Task: estimate the WC result for Pt4GaSn in P4/mmm.
Answer: ΔE_f -0.38 eV atom⁻¹

Q: What does GGA-PBEsol give for rhombohedral ordered GaP₀.₆As₀.₄ in R3m, rhombohedral?
A: The ΔE_f is -0.36 eV atom⁻¹.

Task: estimate the PET-OMat-S (machine-learned potential) result for MgMnCo4Au2N2 in I4/mmm.
Answer: ΔE_f -0.18 eV atom⁻¹

Task: estimate the PET-MAD-S 1.6 (machine-learned potential) result for tetragonal AlSc₂Zr in P4/mmm, tetragonal.
Answer: ΔE_f -0.26 eV atom⁻¹

Q: What does r2SCAN+D3(BJ) give for tetragonal NaMg₂AlS₄ in I4̄2m, tetragonal?
A: The ΔE_f is -1.58 eV atom⁻¹.

Task: estimate the DFT-LDA result for trigonal Sc₅InN₆ in P3̄m1, trigonal (remark: doubtful: it includes the strain energy of another functional's geometry).
Answer: ΔE_f -1.93 eV atom⁻¹

Q: What does HSE06 hybrid DFT give for tetragonal Cs₂BaCl₄ in I4/mmm, tetragonal?
A: The ΔE_f is -2.33 eV atom⁻¹.

Task: estimate the HSE06 hybrid DFT result for cubic CoInSb in F4̄3m, cubic.
Answer: ΔE_f 0.11 eV atom⁻¹

Q: What does PET-MAD-S 1.6+D3(BJ) (machine-learned potential) give for rhombohedral ordered In₀.₂Al₀.₈N in R3̄m, rhombohedral?
A: The ΔE_f is -1.15 eV atom⁻¹.

Task: estimate the r2SCAN meta-GGA result for monoclinic W₂AlInO₈ in Cm, monoclinic.
Answer: ΔE_f -2.36 eV atom⁻¹

Q: What does vdW-DF3-opt1 give for tetragonal LaOsGe₃ in I4mm, tetragonal?
A: The ΔE_f is -0.54 eV atom⁻¹.

Task: estimate the vdW-DF-C09 result for rhombohedral Na₂MnSnI₆ in R3, rhombohedral.
Answer: ΔE_f -1.16 eV atom⁻¹

Task: estimate the SG4 result for tetragonal MoRu₃Al₂ in P4/mmm, tetragonal.
Answer: ΔE_f -0.44 eV atom⁻¹

Q: What does GGA-PBEsol give for Gd3RbNa2S6 in C2/m?
A: The ΔE_f is -1.86 eV atom⁻¹.

Task: estimate the OFR2 result for monoclinic Sn₂As₂Te₅ in Cm, monoclinic (remark: doubtful: it includes the strain energy of another functional's geometry).
Answer: ΔE_f -0.07 eV atom⁻¹

Q: What does MACE-MPA-0 (machine-learned potential) give for rhombohedral CuInAl₃GaO₈ in R3m, rhombohedral?
A: The ΔE_f is -2.34 eV atom⁻¹.

Q: What does WC give for tetragonal MgAg₂SiSe₄ in I4̄, tetragonal?
A: The ΔE_f is -0.48 eV atom⁻¹.

Task: estimate the HSE06 hybrid DFT result for trigonal Ba₂CaSe₃ in P3̄m1, trigonal (remark: doubtful: it includes the strain energy of another functional's geometry).
Answer: ΔE_f -2.24 eV atom⁻¹

Q: What does r2SCAN meta-GGA give for ZrCo3Si2 in P6/mmm?
A: The ΔE_f is -0.60 eV atom⁻¹.

Q: What does WC give for monoclinic CuCdGaS₃ in Cm, monoclinic (remark: doubtful: it includes the strain energy of another functional's geometry)?
A: The ΔE_f is -0.59 eV atom⁻¹.

In the lab, Pt3Si (phase not stated) shows a formation enthalpy of -210.9 kJ/mol, or -0.5464 eV/atom.
Task: estimate the r2SCAN meta-GGA result for cubic Pt₃Si in Pm3̄m, cubic.
Answer: ΔE_f -0.31 eV atom⁻¹

Q: What does r2SCAN meta-GGA give for hexagonal ZrNbAs₂ in P6̄m2, hexagonal?
A: The ΔE_f is -0.94 eV atom⁻¹.

Task: estimate the r2SCAN meta-GGA result for Ta4AlGe in I422.
Answer: ΔE_f -0.31 eV atom⁻¹

Q: What does r2SCAN meta-GGA give for monoclinic Ba₂ZnIn₃ in Cm, monoclinic?
A: The ΔE_f is -0.54 eV atom⁻¹.

Task: estimate the PET-MAD-S 1.6+D3(BJ) (machine-learned potential) result for monoclinic LiK₂Rb₂F₅ in C2/m, monoclinic.
Answer: ΔE_f -2.92 eV atom⁻¹

Task: estimate the LAK result for HfTi2C3 in P3m1 (remark: doubtful: it includes the strain energy of another functional's geometry).
Answer: ΔE_f -0.73 eV atom⁻¹

Experiment gives CuCN (phase not stated) a formation enthalpy of 96.2 kJ/mol, or 0.332 eV/atom (298 K).
Q: What does RPA@r2SCAN give for hexagonal CuCN in P6mm, hexagonal?
A: The ΔE_f is 0.35 eV atom⁻¹.

Task: estimate the MACE-MPA-0 (machine-learned potential) result for ZnCd3As4O14 in C2.
Answer: ΔE_f -1.41 eV atom⁻¹

Task: estimate the PET-OMat-S (machine-learned potential) result for rhombohedral B₁₂SiC in R3m, rhombohedral.
Answer: ΔE_f -0.01 eV atom⁻¹

Q: What does MACE-MPA-0 (machine-learned potential) give for rhombohedral Zn₆HgSe₃Te₄ in R3m, rhombohedral?
A: The ΔE_f is -0.50 eV atom⁻¹.

Task: estimate the r2SCAN meta-GGA result for cubic Ir₇Zn in Fm3̄m, cubic.
Answer: ΔE_f -0.05 eV atom⁻¹

Task: estimate the PBEsol+D3(BJ) result for tetragonal RbNaMg₂P₂ in P4mm, tetragonal.
Answer: ΔE_f -0.66 eV atom⁻¹